Calculated properties

Q: What does r²SCAN give for C: diamond with 4 H added, in charge state −1, structure 2710a4?
A: The energy referenced to the starting point is -6.88 eV.